Relaxed structures from a DFT study of these cases:
- H2O adsorbed on a full inhibitor layer of butanoic acid (bound by nPrCOOH + OH* → C4H7O2* + H2O; 3.4 per nm²) on amorphous SiO2 with 4.1 OH per nm²
- the reaction C4H7O2* + H2O → nPrCOOH + OH* at a full inhibitor layer of butanoic acid (bound by nPrCOOH + OH* → C4H7O2* + H2O; 3.4 per nm²) on amorphous SiO2 with 4.1 OH per nm²

They can include metastable forms and reference structures, such as a clean host or a free molecule. Learned potentials proposed many of the starting structures, and made any amorphous part.

A slab (C20H44O66Si29), relaxed in r2SCAN+rVV10 with the first 34 atoms held:
159
Lattice="12.0481 0 0 -0.1842 12.0409 0 0 0 32.5" pbc="T T F"
H 6.495 8.504 6
H 1.397 2.37 6.221
H 5.891 4.253 6.189
H 11.44 11.547 6.236
O 0.269 11.591 6.618
O 0.771 2.226 6.933
O 8.161 3.645 7.092
H 10.633 4.226 7.212
Si 6.606 3.958 7.436
Si 6.571 8.685 7.449
Si 0.771 0.764 7.654
O 7.192 10.182 7.744
H 2.94 4.14 7.884
Si 9.444 3.98 8.027
O 5.941 2.668 8.148
O 7.549 7.546 8.092
O 5.076 8.57 8.086
O 2.237 0.405 8.21
O 6.488 5.182 8.481
O 9.145 0.083 8.704
O 11.695 0.874 8.784
O 9.067 5.368 8.81
O 3.884 10.753 8.875
O 9.703 2.679 8.951
Si 7.654 6.183 8.968
Si 7.948 10.878 9.001
Si 3.326 0.06 9.347
Si 10.2 1.178 9.301
Si 4.285 9.267 9.312
O 8.806 9.659 9.647
O 2.968 8.441 9.835
O 6.863 11.426 10.101
O 5.329 9.28 10.562
O 2.308 11.819 10.685
Si 3.013 4.298 9.33
O 3.016 5.894 9.462
O 4.469 1.163 9.655
Si 5.356 2.513 9.655
O 4.381 3.745 9.989
O 1.803 3.603 10.155
O 7.316 6.45 10.522
Si 2.853 7.023 10.574
O 6.545 2.609 10.757
O 10.336 1.113 10.906
Si 9.185 9.477 11.222
O 1.405 6.792 11.276
O 10.65 10.04 11.515
O 11.735 3.29 11.552
O 4.13 7.032 11.585
Si 1.305 3.32 11.673
O 9.016 7.959 11.736
Si 7.101 11.488 11.711
O 9.029 3.189 11.756
Si 10.448 2.389 11.91
Si 4.984 8.39 11.921
Si 7.598 2.445 11.968
Si 7.684 7.061 11.964
Si 1.985 0.295 12.127
O 7.941 0.867 12.079
O 8.14 10.338 12.093
O 1.967 1.932 12.218
O 0.281 11.86 12.286
O 6.415 7.928 12.523
O 1.704 4.585 12.644
Si 1.169 6.124 12.739
O 5.857 11.313 12.738
Si 11.384 10.68 12.809
O 4.013 9.244 12.888
O 8.035 5.902 13.025
O 2.738 11.592 13.218
O 11.698 6.111 13.341
O 10.706 1.881 13.415
O 7.021 2.833 13.431
O 0.215 9.431 13.352
O 1.892 7.21 13.722
O 10.275 11.33 13.838
Si 3.347 10.28 13.947
Si 1.117 8.525 14.339
Si 5.886 11.366 14.377
Si 10.203 0.777 14.463
Si 8.521 5.692 14.546
Si 7.285 1.994 14.8
O 9.081 4.204 14.751
O 6.158 0.838 14.885
O 8.695 1.176 14.896
Si 11.296 6.524 14.869
O 9.707 6.756 14.926
O 2.287 9.48 14.884
O 7.191 10.485 14.87
O 4.517 10.756 14.941
O 0.664 11.94 15.152
H 2.701 1.782 15.417
O 0.031 7.869 15.365
O 7.202 6.125 15.45
H 4.752 6.873 15.484
H 9.332 3.927 15.673
O 11.796 5.286 15.834
H 8.787 8.647 15.835
H 9.513 10.211 15.816
O 11.042 0.926 15.889
C 0.281 0.511 16.026
O 6.953 3.011 16.029
C 7.441 10.21 16.182
H 4.649 5.317 16.29
C 8.793 9.602 16.371
H 4.117 1.805 16.455
C 3.029 1.877 16.455
C 4.659 6.396 16.463
H 2.506 6.555 16.5
H 2.751 2.872 16.81
C 7.178 6.223 16.792
O 6.633 10.435 17.048
H 2.54 11.846 16.984
C 3.358 6.828 17.127
C 11.924 5.169 17.179
C 2.41 0.793 17.33
C 0.886 0.865 17.348
C 6.614 2.822 17.34
O 9.477 3.468 17.268
C 5.877 6.74 17.319
H 3.329 7.909 17.283
H 6.246 0.756 17.414
H 5.985 7.832 17.398
O 8.153 5.954 17.469
H 7.929 1.191 17.596
H 0.537 1.859 17.634
H 10.381 3.366 17.591
O 0.264 4.124 17.639
H 9.118 4.277 17.671
H 10.504 6.637 17.691
H 0.112 7.195 17.719
H 10.17 8.893 17.814
C 9.214 9.422 17.82
C 6.916 1.468 17.907
O 6.104 3.731 17.935
C 11.518 6.354 18.002
H 10.006 11.432 18.032
H 0.461 0.164 18.077
H 3.229 6.339 18.096
H 5.776 6.357 18.335
H 8.5 8.771 18.332
H 2.768 0.899 18.358
C 9.366 10.735 18.579
H 8.398 11.214 18.723
C 6.759 1.393 19.418
C 11.574 6.101 19.5
H 9.809 10.57 19.563
H 6.772 0.338 19.707
H 5.776 1.784 19.69
H 10.939 5.245 19.745
H 0.543 5.813 19.776
H 8.837 1.768 19.908
H 7.821 3.214 19.918
H 10.091 7.579 20.064
H 11.746 8.193 20.051
C 7.847 2.152 20.167
C 11.128 7.323 20.291
H 7.72 2.057 21.246
H 11.204 7.147 21.364

A slab (C20H44O66Si29), relaxed in r2SCAN+rVV10 with the first 34 atoms held:
159
Lattice="12.0481 0 0 -0.1842 12.0409 0 0 0 32.5" pbc="T T F"
H 6.495 8.504 6
H 1.397 2.37 6.221
H 5.891 4.253 6.189
H 11.44 11.547 6.236
O 0.269 11.591 6.618
O 0.771 2.226 6.933
O 8.161 3.645 7.092
H 10.633 4.226 7.212
Si 6.606 3.958 7.436
Si 6.571 8.685 7.449
Si 0.771 0.764 7.654
O 7.192 10.182 7.744
H 2.94 4.14 7.884
Si 9.444 3.98 8.027
O 5.941 2.668 8.148
O 7.549 7.546 8.092
O 5.076 8.57 8.086
O 2.237 0.405 8.21
O 6.488 5.182 8.481
O 9.145 0.083 8.704
O 11.695 0.874 8.784
O 9.067 5.368 8.81
O 3.884 10.753 8.875
O 9.703 2.679 8.951
Si 7.654 6.183 8.968
Si 7.948 10.878 9.001
Si 3.326 0.06 9.347
Si 10.2 1.178 9.301
Si 4.285 9.267 9.312
O 8.806 9.659 9.647
O 2.968 8.441 9.835
O 6.863 11.426 10.101
O 5.329 9.28 10.562
O 2.308 11.819 10.685
Si 3.016 4.3 9.33
O 3.028 5.896 9.458
O 4.47 1.161 9.655
Si 5.357 2.511 9.655
O 4.381 3.741 9.991
O 1.801 3.615 10.159
O 7.316 6.447 10.522
Si 2.855 7.022 10.57
O 6.546 2.604 10.758
O 10.335 1.11 10.907
Si 9.177 9.474 11.223
O 1.404 6.791 11.263
O 10.641 10.045 11.508
O 11.73 3.284 11.552
O 4.129 7.032 11.586
Si 1.299 3.326 11.674
O 9.014 7.956 11.739
Si 7.099 11.488 11.712
O 9.032 3.183 11.763
Si 10.448 2.381 11.916
Si 4.985 8.388 11.921
Si 7.6 2.438 11.969
Si 7.684 7.054 11.966
Si 1.98 0.301 12.122
O 7.951 0.863 12.077
O 8.128 10.33 12.095
O 1.967 1.938 12.217
O 0.272 11.872 12.272
O 6.415 7.921 12.524
O 1.679 4.593 12.65
Si 1.147 6.136 12.726
O 5.853 11.334 12.743
Si 11.385 10.683 12.795
O 4.018 9.248 12.886
O 8.037 5.889 13.022
O 2.732 11.596 13.214
O 11.665 6.16 13.297
O 0.233 9.444 13.322
O 10.711 1.871 13.423
O 7.022 2.822 13.432
O 1.88 7.21 13.716
O 10.281 11.317 13.841
Si 3.344 10.283 13.939
Si 1.108 8.53 14.326
Si 5.881 11.377 14.383
Si 10.207 0.762 14.467
Si 8.518 5.664 14.543
O 9.082 4.17 14.733
Si 7.297 1.996 14.808
Si 11.293 6.536 14.85
O 6.167 0.843 14.91
O 8.703 1.171 14.904
O 9.702 6.712 14.949
O 2.283 9.482 14.873
O 7.175 10.472 14.867
O 4.509 10.765 14.937
O 0.668 11.94 15.119
O 0.007 7.894 15.342
O 7.187 6.097 15.435
H 4.795 7.125 15.478
H 9.427 3.93 15.628
O 11.936 5.289 15.73
H 2.953 1.198 15.769
H 8.599 8.522 15.841
O 11.042 0.875 15.907
H 9.462 10.013 15.858
C 0.25 0.384 16.045
O 6.975 3.018 16.033
H 4.475 5.576 16.241
C 7.393 10.194 16.183
C 4.639 6.638 16.445
C 8.678 9.463 16.392
H 2.521 7.109 16.556
C 3.184 1.125 16.833
C 7.136 6.154 16.778
H 4.222 0.804 16.915
O 6.601 10.509 17.038
H 2.034 4.71 17.093
C 0.05 5.401 17.078
C 3.43 7.243 17.146
H 2.237 11.172 17.111
H 0.852 3.455 17.226
H 3.109 2.121 17.272
C 6.479 2.833 17.293
O 9.615 3.567 17.285
C 5.887 6.785 17.308
H 3.562 8.315 17.307
C 0.787 0.473 17.442
H 6.116 7.851 17.449
C 2.269 0.127 17.535
H 6.529 0.743 17.497
O 8.052 5.771 17.476
H 9.194 4.399 17.579
C 1.093 4.458 17.597
O 5.721 3.65 17.741
O 11.46 6.181 17.736
H 0.565 1.468 17.841
H 8.052 1.537 17.827
H 10.43 3.485 17.785
C 9.053 9.227 17.847
H 9.941 8.592 17.86
C 6.973 1.609 18.001
H 0.001 11.825 18.046
H 3.267 6.775 18.121
H 10.013 11.159 18.064
H 5.731 6.369 18.305
H 8.263 8.657 18.343
H 2.537 0.061 18.593
C 9.31 10.522 18.609
H 8.389 11.09 18.739
H 3.337 3.899 19.131
C 1.249 4.508 19.109
H 2.206 2.575 19.397
H 1.414 5.547 19.402
C 6.644 1.6 19.487
H 5.576 1.802 19.612
C 2.39 3.632 19.608
H 0.307 4.217 19.584
H 9.729 10.323 19.596
H 6.824 0.594 19.873
H 7.297 3.628 19.894
H 8.532 2.399 20.185
C 7.464 2.617 20.27
H 2.515 3.734 20.686
H 7.204 2.605 21.33

A slab (C20H42O65Si29), relaxed in r2SCAN+rVV10 with the first 34 atoms held:
156
Lattice="12.0481 0 0 -0.1842 12.0409 0 0 0 32.5" pbc="T T F"
H 6.495 8.504 6
H 1.397 2.37 6.221
H 5.891 4.253 6.189
H 11.44 11.547 6.236
O 0.269 11.591 6.618
O 0.771 2.226 6.933
O 8.161 3.645 7.092
H 10.633 4.226 7.212
Si 6.606 3.958 7.436
Si 6.571 8.685 7.449
Si 0.771 0.764 7.654
O 7.192 10.182 7.744
H 2.94 4.14 7.884
Si 9.444 3.98 8.027
O 5.941 2.668 8.148
O 7.549 7.546 8.092
O 5.076 8.57 8.086
O 2.237 0.405 8.21
O 6.488 5.182 8.481
O 9.145 0.083 8.704
O 11.695 0.874 8.784
O 9.067 5.368 8.81
O 3.884 10.753 8.875
O 9.703 2.679 8.951
Si 7.654 6.183 8.968
Si 7.948 10.878 9.001
Si 3.326 0.06 9.347
Si 10.2 1.178 9.301
Si 4.285 9.267 9.312
O 8.806 9.659 9.647
O 2.968 8.441 9.835
O 6.863 11.426 10.101
O 5.329 9.28 10.562
O 2.308 11.819 10.685
Si 3.01 4.303 9.328
O 3.015 5.898 9.465
O 4.466 1.164 9.658
Si 5.354 2.516 9.658
O 4.376 3.747 9.986
O 1.797 3.611 10.152
O 7.306 6.468 10.511
Si 2.859 7.025 10.578
O 6.523 2.622 10.78
O 10.335 1.102 10.9
Si 9.196 9.483 11.217
O 1.415 6.8 11.288
O 11.722 3.293 11.531
O 10.671 10.038 11.5
O 4.138 7.036 11.588
O 9.019 3.191 11.725
Si 1.29 3.323 11.665
O 9.023 7.968 11.73
Si 7.107 11.487 11.717
Si 10.434 2.391 11.888
Si 4.99 8.394 11.925
Si 7.592 2.453 11.98
Si 7.69 7.068 11.952
Si 1.997 0.299 12.129
O 7.928 0.875 12.072
O 8.176 10.362 12.096
O 1.958 1.934 12.207
O 0.307 11.846 12.351
O 6.425 7.933 12.523
O 1.686 4.582 12.648
Si 1.17 6.127 12.745
Si 11.402 10.641 12.807
O 5.889 11.278 12.77
O 4.008 9.246 12.889
O 8.062 5.884 12.972
O 2.733 11.606 13.248
O 11.693 6.142 13.329
O 0.234 9.39 13.339
O 10.691 1.856 13.371
O 7.068 2.835 13.465
O 1.91 7.19 13.743
O 10.365 11.289 13.895
Si 3.359 10.282 13.955
Si 1.123 8.497 14.353
Si 5.914 11.355 14.417
Si 10.262 0.759 14.456
Si 8.52 5.655 14.498
O 9.14 4.177 14.658
Si 7.351 1.962 14.818
O 6.191 0.841 14.878
O 8.745 1.111 14.885
Si 11.257 6.529 14.856
O 9.664 6.753 14.919
O 2.269 9.5 14.885
O 7.154 10.409 14.959
O 4.52 10.76 14.952
H 4.588 5.998 15.234
H 1.649 1.692 15.301
O 7.136 5.965 15.338
O 0.028 7.845 15.375
H 9.601 3.947 15.487
O 11.327 1.087 15.678
H 3.308 1.342 15.808
O 11.665 5.258 15.804
H 4.712 4.413 15.987
H 8.017 8.311 16.001
O 7.126 2.914 16.108
H 2.369 5.233 16.105
C 2.305 1.585 16.165
C 4.52 5.47 16.188
C 7.281 10.236 16.317
H 9.239 9.492 16.367
H 1.636 11.571 16.643
H 2.36 2.555 16.666
C 7.004 5.776 16.673
C 8.242 9.148 16.665
C 11.34 0.385 16.828
C 3.127 5.634 16.779
C 11.152 4.865 17.002
H 2.893 6.687 16.962
O 10.329 11.569 17.043
C 1.814 0.512 17.129
O 10.562 3.816 17.07
C 5.597 5.989 17.141
O 6.634 10.899 17.088
H 5.477 7.073 17.274
C 6.831 2.568 17.418
O 7.955 5.498 17.364
H 8.087 0.896 17.57
C 0.418 0.766 17.738
H 3.046 5.1 17.731
H 11.029 6.792 17.817
O 5.782 2.898 17.888
H 2.519 0.439 17.96
H 0.312 1.831 17.972
H 8.854 2.42 17.956
C 7.939 1.839 18.11
H 5.512 5.53 18.126
C 11.398 5.807 18.134
C 8.2 8.728 18.132
H 0.435 5.933 18.228
H 8.692 7.756 18.215
H 7.157 8.564 18.419
H 0.287 0.194 18.655
H 9.905 9.835 18.886
H 8.38 10.698 19.015
C 8.842 9.715 19.097
H 9.68 5.233 19.258
C 10.746 5.383 19.439
C 7.67 1.585 19.586
H 6.685 1.124 19.691
H 11.15 4.414 19.745
H 8.4 0.855 19.944
H 7.055 3.608 20.072
H 8.728 9.37 20.126
H 10.538 7.385 20.244
C 7.755 2.852 20.428
H 8.76 3.277 20.382
C 10.959 6.419 20.533
H -0.027 6.569 20.741
H 7.527 2.645 21.475
H 10.477 6.112 21.462

A slab (C16H36O64Si29), relaxed in r2SCAN+rVV10 with the first 34 atoms held:
145
Lattice="12.0481 0 0 -0.1842 12.0409 0 0 0 32.5" pbc="T T F"
H 6.495 8.504 6
H 1.397 2.37 6.221
H 5.891 4.253 6.189
H 11.44 11.547 6.236
O 0.269 11.591 6.618
O 0.771 2.226 6.933
O 8.161 3.645 7.092
H 10.633 4.226 7.212
Si 6.606 3.958 7.436
Si 6.571 8.685 7.449
Si 0.771 0.764 7.654
O 7.192 10.182 7.744
H 2.94 4.14 7.884
Si 9.444 3.98 8.027
O 5.941 2.668 8.148
O 7.549 7.546 8.092
O 5.076 8.57 8.086
O 2.237 0.405 8.21
O 6.488 5.182 8.481
O 9.145 0.083 8.704
O 11.695 0.874 8.784
O 9.067 5.368 8.81
O 3.884 10.753 8.875
O 9.703 2.679 8.951
Si 7.654 6.183 8.968
Si 7.948 10.878 9.001
Si 3.326 0.06 9.347
Si 10.2 1.178 9.301
Si 4.285 9.267 9.312
O 8.806 9.659 9.647
O 2.968 8.441 9.835
O 6.863 11.426 10.101
O 5.329 9.28 10.562
O 2.308 11.819 10.685
Si 3.015 4.296 9.329
O 3.025 5.892 9.459
O 4.469 1.162 9.659
Si 5.36 2.512 9.658
O 4.379 3.741 9.991
O 1.8 3.603 10.152
O 7.302 6.466 10.512
Si 2.863 7.021 10.57
O 6.545 2.614 10.762
O 10.349 1.106 10.904
Si 9.181 9.477 11.221
O 1.418 6.791 11.276
O 10.655 10.036 11.503
O 11.736 3.284 11.565
O 4.138 7.033 11.583
Si 1.304 3.319 11.671
O 9.013 7.961 11.735
Si 7.102 11.493 11.714
O 9.038 3.181 11.759
Si 10.451 2.374 11.922
Si 4.987 8.391 11.922
Si 7.602 2.445 11.974
Si 7.678 7.063 11.957
Si 1.997 0.293 12.129
O 7.951 0.87 12.062
O 8.148 10.346 12.096
O 1.967 1.926 12.214
O 0.308 11.835 12.355
O 6.418 7.937 12.525
O 1.723 4.579 12.641
Si 1.193 6.12 12.737
Si 11.387 10.64 12.806
O 5.863 11.335 12.753
O 4.005 9.249 12.881
O 8.022 5.881 12.987
O 11.722 6.115 13.322
O 2.732 11.608 13.254
O 10.718 1.839 13.411
O 7.026 2.819 13.439
O 0.211 9.388 13.356
O 1.924 7.199 13.725
O 10.348 11.294 13.887
Si 3.358 10.278 13.952
Si 1.123 8.491 14.349
Si 5.897 11.385 14.399
Si 10.237 0.756 14.503
Si 8.517 5.677 14.508
O 9.105 4.19 14.672
Si 7.319 1.99 14.813
Si 11.281 6.498 14.847
O 6.169 0.852 14.925
O 8.706 1.14 14.868
O 9.698 6.755 14.869
O 2.262 9.504 14.88
O 7.186 10.465 14.862
O 4.526 10.752 14.945
O 7.194 6.089 15.404
O 0.049 7.816 15.375
H 9.561 3.978 15.519
H 4.774 6.864 15.509
H 9.474 9.813 15.741
O 11.695 5.237 15.8
O 11.032 0.896 15.905
H 8.446 8.434 15.872
H 11.914 0.529 15.977
O 7.066 3.016 16.046
C 7.457 10.236 16.178
H 4.652 5.305 16.307
C 8.672 9.387 16.354
C 4.686 6.383 16.487
H 2.531 6.584 16.586
C 7.219 6.194 16.758
O 10.413 3.885 17.016
C 11.222 4.777 16.993
O 6.748 10.666 17.055
C 3.411 6.843 17.179
C 5.925 6.696 17.321
H 3.408 7.927 17.328
C 6.838 2.851 17.388
O 8.218 5.947 17.391
H 6.041 7.784 17.431
H 7.164 0.792 17.573
H 8.62 1.76 17.69
H 9.792 8.354 17.842
C 9.098 9.198 17.801
H 10.657 10.703 17.837
O 6.1 3.614 17.946
C 7.574 1.708 18.015
H 11.699 6.528 18.037
H 0.86 5.286 18.131
C 11.825 5.447 18.182
H 3.306 6.372 18.16
H 5.844 6.289 18.331
H 9.075 11.3 18.332
H 8.229 8.909 18.397
C 9.749 10.443 18.387
H 10.02 10.295 19.433
C 7.46 1.674 19.532
C 11.24 4.993 19.508
H 10.158 5.136 19.481
H 11.406 3.919 19.62
H 6.408 1.77 19.809
H 7.972 3.755 19.85
H 7.791 0.692 19.879
H 9.342 2.649 19.961
C 8.282 2.768 20.199
H 11.661 6.821 20.597
H 0.886 5.606 20.721
C 11.852 5.748 20.679
H 8.173 2.742 21.284
H 11.433 5.409 21.626

A slab (C16H36O64Si29), relaxed in r2SCAN+rVV10 with the first 34 atoms held:
145
Lattice="12.0481 0 0 -0.1842 12.0409 0 0 0 32.5" pbc="T T F"
H 6.495 8.504 6
H 1.397 2.37 6.221
H 5.891 4.253 6.189
H 11.44 11.547 6.236
O 0.269 11.59 6.618
O 0.771 2.226 6.933
O 8.161 3.645 7.092
H 10.634 4.226 7.212
Si 6.606 3.958 7.436
Si 6.571 8.685 7.449
Si 0.771 0.764 7.654
O 7.192 10.182 7.744
H 2.94 4.14 7.884
Si 9.444 3.98 8.027
O 5.941 2.668 8.148
O 7.549 7.546 8.092
O 5.076 8.57 8.086
O 2.237 0.405 8.21
O 6.488 5.182 8.481
O 9.145 0.083 8.704
O 11.695 0.874 8.784
O 9.067 5.368 8.81
O 3.884 10.753 8.875
O 9.703 2.679 8.951
Si 7.654 6.183 8.968
Si 7.948 10.878 9.001
Si 3.326 0.06 9.347
Si 10.2 1.178 9.301
Si 4.285 9.267 9.312
O 8.806 9.659 9.647
O 2.968 8.441 9.835
O 6.863 11.426 10.101
O 5.329 9.28 10.562
O 2.308 11.819 10.685
Si 3.015 4.296 9.328
O 3.029 5.892 9.454
O 4.469 1.161 9.658
Si 5.357 2.512 9.656
O 4.379 3.741 9.991
O 1.8 3.602 10.147
O 7.302 6.463 10.513
Si 2.864 7.019 10.566
O 6.541 2.612 10.761
O 10.348 1.109 10.903
Si 9.181 9.478 11.224
O 1.417 6.787 11.265
O 11.731 3.294 11.55
O 10.65 10.037 11.529
O 4.137 7.032 11.582
O 9.029 3.188 11.747
Si 1.3 3.316 11.665
O 9.012 7.96 11.734
Si 7.101 11.493 11.714
Si 10.446 2.385 11.911
Si 4.984 8.392 11.921
Si 7.6 2.444 11.969
Si 7.675 7.067 11.955
Si 1.994 0.287 12.133
O 7.952 0.869 12.06
O 8.142 10.342 12.096
O 1.955 1.922 12.208
O 0.311 11.818 12.362
O 6.415 7.938 12.525
O 1.721 4.576 12.634
Si 1.196 6.118 12.726
Si 11.38 10.641 12.837
O 5.864 11.335 12.756
O 4.006 9.248 12.882
O 8.015 5.89 12.995
O 11.724 6.112 13.313
O 2.738 11.604 13.251
O 10.707 1.864 13.402
O 7.021 2.815 13.434
O 0.178 9.376 13.402
O 1.924 7.199 13.713
O 10.341 11.313 13.907
Si 3.356 10.275 13.955
Si 1.125 8.481 14.362
Si 5.897 11.377 14.4
Si 10.259 0.779 14.507
Si 8.524 5.683 14.506
O 9.104 4.186 14.639
Si 7.317 1.983 14.806
Si 11.294 6.477 14.842
O 6.173 0.843 14.931
O 8.714 1.157 14.871
O 9.712 6.748 14.872
O 2.268 9.491 14.88
O 7.192 10.467 14.866
O 4.529 10.744 14.947
O 7.221 6.089 15.434
O 0.081 7.765 15.399
H 9.555 3.928 15.46
O 11.66 5.158 15.747
H 4.896 7.078 15.658
H 9.499 9.91 15.728
O 11.159 0.88 15.84
H 8.548 8.477 15.885
O 7.072 3.019 16.038
C 7.467 10.231 16.18
H 11.107 1.718 16.32
H 4.651 5.505 16.396
C 8.728 9.449 16.353
C 4.793 6.565 16.618
C 7.309 6.156 16.785
H 2.672 6.969 16.792
C 11.219 4.68 16.933
O 10.699 3.584 16.968
O 6.733 10.608 17.06
C 6.769 2.853 17.365
O 8.32 5.823 17.362
C 6.079 6.726 17.422
C 3.588 7.113 17.37
H 6.971 0.773 17.526
H 6.286 7.793 17.588
H 3.693 8.183 17.564
H 8.465 1.655 17.741
H 9.979 8.55 17.817
C 9.185 9.301 17.795
H 10.526 11.006 17.8
O 6.061 3.656 17.902
H 10.947 6.522 17.865
C 7.401 1.658 18.009
C 11.444 5.573 18.104
H 0.466 5.809 18.139
H 3.461 6.606 18.33
H 5.997 6.268 18.409
H 8.364 8.906 18.4
C 9.698 10.607 18.389
H 8.907 11.359 18.407
H 9.873 4.77 19.294
C 10.927 5.02 19.419
H 10.045 10.464 19.413
C 7.206 1.599 19.516
H 6.146 1.74 19.739
H 11.448 4.088 19.652
H 7.471 0.594 19.855
H 7.778 3.645 19.934
H 9.105 2.485 20.062
C 8.04 2.636 20.256
H 10.552 6.946 20.334
C 11.099 6.025 20.549
H 0.101 6.288 20.695
H 7.884 2.575 21.334
H 10.721 5.626 21.49
